diffusion of Mo along the (10-11)[1-210] symmetric tilt GB in hcp Ru was studied in DFT-PBEsol (remark: the same calculation in r2SCAN missed its lab check), where its migration barrier of the Mo_Ru–V_Ru complex in the [1-210] direction equals 1.96 eV and its migration barrier of the Mo_Ru–V_Ru complex in the [10-1-2] direction equals 2.68 eV.